Calculated properties

Q: What does PBEsol on HSE06 bands+SOC give for half-Heusler ZrRuTe?
A: The orientation-averaged electron mobility at 300 K is 158.7 cm²/Vs and the hole mobility μh at 300 K (averaged over directions) is 90.31 cm²/Vs.

Q: What does PET-MAD-S 1.6 (machine-learned potential) give for AlTlP2 (I-42d)?
A: The average volume per atom is 24 Å³ per atom.